Computed values

Task: estimate the r²SCAN+rVV10 result for monoclinic Ca4SiI4 (C2/m, no. 12).
Answer: minimum Ca–Si interatomic distance 2.84 Å and minimum Ca–I interatomic distance 3.19 Å

Task: estimate the r²SCAN+rVV10 result for La6FeAs2 (P-62m).
Answer: volume dependence of the magnetic moment, ∂ln m/∂ln V 1.87 and bulk modulus of elasticity 49.8 GPa

Q: What does r²SCAN give for monoclinic Ca4In2Sn5 (P2/m, no. 10)?
A: The average Bader volume of Ca is 15.1 Å3, the average Bader volume of In is 31.0 Å3 and the average Bader volume of Sn is 35.3 Å3.

Q: What does r²SCAN+rVV10 shifted to the HSE06 gap give for cubic Au3NbSe4 (P-43m, no. 215)?
A: The direct contribution to the absorption coefficient at 589 nm is 4.6 per μm and the ideal solar cell efficiency for a 0.5 μm thick absorber with direct absorption only is 17.2 %.

Task: estimate the r²SCAN+rVV10 result for rhombohedral ordered CaTe0.5S0.5 (R-3m, no. 166).
Answer: stiffness coefficient c11 92.8 GPa, stiffness coefficient c12 26.3 GPa, stiffness coefficient c13 32.6 GPa, stiffness coefficient c33 87.0 GPa, stiffness coefficient c44 41.7 GPa and stiffness coefficient c14 8.4 GPa

Q: What does r²SCAN+U give for Sr3LaFe4O12 (Im-3m)?
A: The O 2p orbital occupancy per atom is 5.1 and the centroid of the occupied O 2p PDOS (EF = 0) is -2.96 eV.

Q: What does r²SCAN give for orthorhombic ordered CaSn0.5Ge0.5 (Amm2, no. 38)?
A: The interband part of Im ε(ω) at a photon energy of 3 eV is 15 and the interband part of Im ε(ω) at a photon energy of 5 eV is 5.9.

Task: estimate the r²SCAN result for tetragonal WCoPt2 (I4/mmm, no. 139).
Answer: D(EF) with spin-orbit interaction 0.78 per eV per atom and cohesive energy with SOC 5.77 eV per atom

Q: What does r²SCAN give for monoclinic Cu2GeO3 (Cc, no. 9)?
A: The stiffness coefficient c46 is -17.0 GPa.

Task: estimate the r²SCAN result for tetragonal Ca3Sn2N2 (I4/mmm, no. 139).
Answer: reflectivity at 450 nm 37 %, reflectivity at 550 nm 31 %, reflectivity at 633 nm 40 % and reflectivity at 650 nm 43 %

Task: estimate the r²SCAN result for ZrPt3Zn2 (P-3m1).
Answer: ωp 4.82 eV, RMS Fermi velocity 6.63 ×10⁵ m/s, ρ·λ 15.1 ×10⁻¹⁶ Ω m², ωp,min 3.29 eV, ωp,max 5.43 eV and resistivity–mean free path product along the best axis 12.2 ×10⁻¹⁶ Ω m²

Q: What does r²SCAN give for tetragonal PbZr2O2 (I4/mmm, no. 139)?
A: The unscreened free-electron (Drude) plasma energy is 4.07 eV, the minimum unscreened plasma energy over polarizations is 1.48 eV, the lowest plasmon energy ħω_pl is 14.68 eV, the solar absorptivity of the opaque material is 53 %, the daylight transmission at 10 nm thickness is 39 % and the width of the photon-energy range with hyperbolic dispersion is 0.28 eV.